{"formula": "Ca2CdWO6", "sg": "R3", "xc": "LDA", "atomic volume [Å³/atom]": 12.5}
{"formula": "HfZrCoNi", "sg": "Amm2", "xc": "PET-OMat-S (machine-learned potential)", "atomic volume [Å³/atom]": 16.2}
{"formula": "Ti3C2N", "sg": "I4/mmm", "xc": "r2SCAN+rVV10+SOC", "atomic volume [Å³/atom]": 9.8}
{"formula": "ZrZnAl2", "sg": "P4/mmm", "case": "at 1.5 GPa", "xc": "r²SCAN", "atomic volume [Å³/atom]": 16.5}
{"formula": "CaMg2S3", "sg": "C2/m", "xc": "PET-OMAD-S (machine-learned potential)", "atomic volume [Å³/atom]": 18.9}
{"formula": "Pt3SSe5", "sg": "P3m1", "xc": "rVV10", "atomic volume [Å³/atom]": 21.3}
{"formula": "stannite Ag2CdSnSe4", "case": "+1.5% (110) biaxial strain", "xc": "HSE06", "atomic volume [Å³/atom]": 28.7}
{"formula": "HfAlSi", "sg": "P3212", "xc": "N12", "atomic volume [Å³/atom]": 16.7}